(100) tetragonal In2TeSe4 surface (space group I4/m, no. 87) by the study of adsorption in HSE06+D4 (starting from r2SCAN+rVV10's structures) => adsorption energy E_ads of CO calculated using HSE06 with the D4 dispersion correction -0.29 eV